HfRh4Zn2Al intermetallic (space group P4/mmm, tetragonal), In dopant on an Al site (InAl), 1 out of 4; DFT-HSE06; energy of substitution 1.44 eV
AgIn2AsSe2 (space group I-4m2, tetragonal), (100) surface, 8.5 Å thick layer; HISS+SOC; calculated Eg 0.75 eV
La3Pt4Zn4 intermetallic (space group C2/m, monoclinic), neutral La antisite on the Pt site (LaPt) (next to 2 Zn), cell size N_atoms = 33; DFT-r2SCAN; average nearest-neighbor outward relaxation at the defect site 0.381 Å; largest host-atom relaxation distance 0.633 Å
β-TaNO, P dopant on a N site (PN), with 6.25% phosphorus; DFT-HSE06; calculated largest energy gap near the Fermi level 2.207 eV; calculated HOMO-LUMO gap 2.207 eV [observed: undoped TaNO (P21/c): band gap 2.4 eV]
K4HClBr2 (space group P2/m, monoclinic); HISS; calculated largest energy gap near the Fermi level 5.231 eV; calculated HOMO-LUMO gap 5.231 eV
tin silicide SnSi11 (space group C222, orthorhombic), neutral missing Sn atom (VSn), cell size N_atoms = 48; DFT (LDA) (remark: doubtful); total magnetization of the cell 0.003 μ_B
magnesium cadmium zinc sulfide Mg2CdZn3S6 (space group P31m, trigonal); DFT-PBEsol; static dielectric constant ε0 8.4
cadmium indium tin phosphide CdIn2SnP4 (space group I-42m, tetragonal); PET-OMat-S (machine-learned potential); ΔEf -0.17 eV/atom